We ran HSEsol on CaSb2Te4 (space group No. 166) and found that its total magnetic moment per atom is 0.00 μB per atom.
We ran DFT-r2SCAN on YRuSi2 (space group No. 11) and found that its total magnetic moment per atom is 0.00 μB per atom.